a mean-field microkinetic model on rev-vdW-DF2 (worse than guessing on published processes) gives thermal AB-cycle ALD of Al3Ti (A = TiCl4, B = Al(C2H5)3) on Al-terminated Al3Ti(110) (doses: 10 Pa for 2 s then 100 Pa for 10 s, with 5 s purges) (remark: this model missed its lab check; saturation is unsure, as dense layers rebuild the surface; no growth of Al3Ti, with solid TiC favoured; that may be false, as this functional puts deposition too far uphill; the outcome rests on a by-product's vapour pressure, which is very unsure) a net Al growth per cycle at 200 °C of 0.012 atoms/nm² and a net Ti growth per cycle at 200 °C of 0.035 atoms/nm².

DFT-LDA predicts that Zn and Zr co-doped wurtzite AlN (25% and 25% of cation sites, respectively) (stress-free, one quasi-random Al24Zn12Zr12N48 cell) has an ε_11^S (static, ⊥ c) of 11.54 and a static relative permittivity ε_r along c at constant strain of 18.84.

scalar-relativistic r²SCAN predicts that an isolated system of one neutral nitrogen atom and one neutral niobium atom (lowest electronic state found, head-on collision, by centre-of-mass energy) (remark: not checked against measurements) has a distance of closest approach at 1 eV of 1.277 Å, a distance of closest approach at 3 eV of 1.241 Å, a distance of closest approach at 10 eV of 1.152 Å, a distance of closest approach at 30 eV of 1.013 Å, a distance of closest approach at 100 eV of 0.821 Å and a distance of closest approach at 300 eV of 0.627 Å.

r²SCAN+rVV10 on r²SCAN geometries predicts that an extra Ga atom in phosphosilicate glass with one P to eight Si (Fermi level at mid-gap) (remark: not checked against measurements; the glass is a bond-switching model) has a lowest-energy charge state of 1 e.

harmonic transition-state theory on r²SCAN+rVV10//rev-vdW-DF2 predicts that the reaction Rh(acac)(cod)* → Rh(cod)* + acac* on Rh(111) precovered with 5.7 NH per nm² (1.57 nm² cell, acac: acetylacetonate, cod: 1,5-cyclooctadiene) (remark: the same calculation in rev-vdW-DF2 missed its lab check on clean surfaces' barriers; the slab's lower magnetic state isn't used; may be too fast, as any rise to the separated fragments isn't counted) has a log10 k_f(200 °C) in s⁻¹ of 5.2, a log10 k_f(300 °C) in s⁻¹ of 6.3, a log10 k_f(400 °C) in s⁻¹ of 7.1 and a log10 of the reactive sticking coefficient at 300 °C, neglecting site blocking by the layer of 0.0.

ωB97M-V/SMD//B3LYP-D4 gives the first intermediate in the aqueous cleavage of the Si-N bond of Si(NH2)3-NHSiH3 (a cluster model of silicon nitride) by acid hydrolysis with H3O⁺ (3 further explicit waters, etchant at 1 mol/L, associative path; at this point: adduct) a WBI(Si–N_leaving) of 0.74, an IAO atomic charge at the Si centre of 1.72 e, an IAO charge on the leaving N of -1.19 e and a Wiberg bond index of the newly formed Si–O bond of 0.41.

RPBE on r²SCAN geometries predicts that a single interstitial Pd atom in a-Ta36Si14N50 (relaxed from the largest voids, mean over sites) (remark: not checked against measurements; a learned potential made the glass; the glass settled further at some sites) has a solution energy relative to bulk Pd of 0.56 eV.

RPBE//r²SCAN+rVV10 gives the reaction O-H* + TiBr4 → O-TiBr3* + HBr (first ligand exchange) on α-cristobalite SiO2(101) at a hydroxyl coverage of 4.9 nm⁻² (one OH per silanol Si) (1.63 nm² cell) (remark: r2SCAN+rVV10 missed its lab check on barriers) an activation energy E_a measured from the adsorbed state of 0.85 eV, a barrier height measured from the separated reactants of 1.15 eV, a reverse barrier from the adsorbed products of 0.92 eV and an overall energy barrier including desorption (largest rise from any state to a subsequent one) of 1.15 eV.

r²SCAN+rVV10 predicts that single Na atom on freestanding 1T-HfS2 monolayer with two S vacancies at nearest sites on opposite faces (remark: this method missed its lab check) has an E_sheet + E_free atom − E_sheet+atom at the most stable site of 2.16 eV, an E_TS − E_free atom for penetration through the sheet of 0.41 eV, an energy of the Na atom at its global minimum site, bulk Na as reference of -1.02 eV, an energy relative to bulk Na at the transition state for passing through of 1.55 eV, a most favorable site energy, adatom on the perfect sheet as reference of 0.25 eV and an energy relative to an adatom on the pristine sheet at the transition state for passing through of 2.82 eV.

LAK on r²SCAN geometries gives an In atom (bonded to 6 O; to 5 O without the defect; 2.74 Å from the defect) at interstitial H (charge -1; as a hydroxyl; nearest metals In at 2.7 Å, In at 2.7 Å, In at 2.9 Å, In at 3.1 Å and Zn at 3.1 Å) in amorphous In-Zn-O with In:Zn = 1:1 (remark: such values missed their lab check, which had only other elements; a learned potential made the glass; it may ionize in a larger cell; metals trap two of the electrons, and in HSE06 such forms are almost never as stable as charge +1; includes a lasting rearrangement of the glass) a ¹¹⁵In C_Q of -308 MHz.

r²SCAN+rVV10 gives substitutional N on the Se site (N_Se) in γ-InSe (space group R3m, No. 160) (on the 3a site with 3 In neighbours at a mean 2.65 Å) an unpaired-spin count for q = 0 of 1, an unpaired-spin count for q = -1 of 0.0 and a m_loc(N), q = 0, PAW-sphere projection of 0.29 μ_B.

LAK + Boltzmann transport with a constant mean free path predicts that BaPdSi3 (space group I4mm, No. 107) (r2SCAN structure) (remark: the same calculation in r2SCAN missed its lab check) has an apparent carrier concentration from the magnitude of the mean Hall coefficient at 295 K of 63.0 ×10²² cm⁻³ and a μ_H/λ at 295 K (mean free path λ in nm) of 0.0643 cm2/V·s.

r²SCAN+rVV10 gives the reaction SiCl3* → SiCl2* + Cl* (decomposition of an adsorbed fragment; the group's Cl moves to a surface Si atom that is two bonds from its site, and its Si atom bonds to a surface Si atom that is two bonds from its site) at the two atoms of one dimer (Si-SiCl3 and Si-Cl) on otherwise clean Si(001)-2×1 (2.36 nm² cell) (remark: not checked against measurements) an E_rxn to the product, at the best site located of -0.76 eV.

PBEsol on r²SCAN+rVV10 geometries predicts that a free-standing (111) slab of polar orthorhombic (Pca21) Hf0.5Zr0.5O2 with 2 cation layers (polar axis c, Hf and Zr in alternate planes, in-plane lattice relaxed, with areas as cut, bare, faces named by its polarization as cut) (remark: not checked against measurements; the film left that phase as it relaxed, and what it became depends on the search) has a surface excess energy per unit area relative to the parent crystal, averaged over both sides of 0.866 J/m2, an excess energy over the monoclinic bulk crystal (space group P21/c) of 668.7 meV per cation and a ΔE_vac (P+ surface minus P− surface) of -0.38 eV.

rev-vdW-DF2 predicts that the band of the O-H stretch of OH bonded to two Al (the higher in wavenumber of 2 such; 2 modes per cell) at the reacting site before the step O-H* + MoOCl4 → O-MoOCl3* + HCl on hydroxyl-terminated α-Al2O3(0001) (15.3 μ-OH/nm²) (1.4 nm² cell) has a mean length of the bonds involved in the stretch of 0.968 Å.

RPBE predicts that a 5-atom Ta cluster on Mo(110) (lowest form found, unreacted with the surface) (remark: the same calculation in r2SCAN+rVV10 missed its lab check) has an E_b = [n E_adatom/slab − E_cluster/slab − (n − 1) E_slab]/n of 0.57 eV, an E_(N−1) + E_1 − E_N (adsorbed clusters and isolated adatom) of 0.49 eV, an excess energy per atom relative to the bulk metal of 0.50 eV, an average binding energy per atom of the supported cluster, free-atom reference (positive = bound) of 6.98 eV and an energy required to break up into separate 3- and 2-atom clusters on the surface of 0.97 eV.

r²SCAN on r²SCAN+rVV10 geometries predicts that the reaction Ti-O + H2O → Ti-OH + H-O of one molecule with one Ti-O bond in TiO2 in non-crystalline form (mean over 3 typical bonds) (remark: barely checked against measurements; a learned potential made the glass; probably about 0.2 eV too low, to judge by coupled cluster on molecules; the search is unsure in glasses with a metal; at some sites the attacked bond doesn't fully break; at some sites a higher saddle may lie on the way) has a transition-state energy relative to the gas-phase molecule and pristine glass of 1.39 eV.

r²SCAN with HSE06 band edges predicts that a Li interstitial (Li_i) in beta-MoSi2 (with the pure elements as reservoirs) (remark: an unsure finite-size correction; a lower state may be missing; not checked against measurements) has a defect formation energy with E_F halfway between the VBM and CBM of 4.30 eV and a q minimizing the formation energy E_f(q) at E_F = E_g/2 above the VBM of 1 e.

HSE06 + Boltzmann transport with a constant mean free path predicts that HfRuP (space group P-62m, No. 189) (r2SCAN structure) (remark: the same calculation in r2SCAN missed its lab check; so anisotropic that a polycrystal's value can lie far from the mean) has an apparent carrier concentration from the magnitude of the mean Hall coefficient at 295 K of 1.35 ×10²² cm⁻³ and a μ_H/λ at 295 K (mean free path λ in nm) of 2.39 cm2/V·s.

LAK on r²SCAN geometries gives a metal with a share of the trapped electrons at interstitial H (charge -1; with two electrons trapped on metals) in amorphous In-Ga-Zn oxide (In:Ga:Zn = 1:2:1) (remark: such values missed their lab check; a learned potential made the glass; some sites may ionize in a larger cell; most sites include a lasting rearrangement of the glass; most sites are probably less stable than at charge +1) an absolute ⁷¹Ga C_Q (mean of 8 sites where that metal is Ga) of 17.6 MHz, a lowest absolute value of e²qQ/h (C_Q) for ⁷¹Ga among 8 such sites occupied by gallium of 8.6 MHz, a largest absolute ⁷¹Ga NQCC (C_Q) across 8 sites where that atom is Ga of 27.5 MHz and a 1σ width of the distribution of ⁷¹Ga quadrupolar coupling magnitudes C_Q over 8 sites where that atom is gallium of 7.3 MHz.

rev-vdW-DF2 predicts that decomposition of surface-bound cyclo[C(C(C)(CH))CCC(CH3)(O)CHCH] to adsorbed cyclo[C(C(C)2)CCC(CH3)(O)CHCH] and adsorbed H over Ru(10-11) (remark: this method missed its lab check) has an E_a from the adsorbed reactant of 0.93 eV.

r²SCAN+rVV10 predicts that substitutional Nb on the Hf site (Nb_Hf) in 1T-HfS2 (remark: the spin is unsure) has an unpaired-spin count for q = +1 of 0.0, an unpaired-spin count for q = 0 of 1, an unpaired-spin count for q = -1 of 2, a m_loc(Nb), q = 0, PAW-sphere projection of 0.61 μ_B and a m_loc(Nb), q = -1, PAW-sphere projection of 1.06 μ_B.

r²SCAN+rVV10 gives an F atom (in F5W; bonded to W, and to Hf of the surface; F-W 1.93 Å, F-surface Hf 2.39 Å) of reacted WF6 (split into F5OW (with O from the slab, on Hf) and F (on Hf)) on bare (001) surface of monoclinic HfO2 (coverage 0.95 per nm²) (remark: the surface is metastable, as it has a lower form; other products may be lower) a height relative to the topmost heavy atom of the surface before adsorption of 0.6 Å.

PBEsol on r²SCAN geometries predicts that substitutional Sb solute on the Ta site at a coherent (112) twin boundary in Ta (space group Im-3m, No. 229) (after sliding sideways from the ideal structure) (remark: not checked against measurements; the reference site may not be converged) has an E_seg at the site nearest the fault plane, negative for binding of -0.130 eV.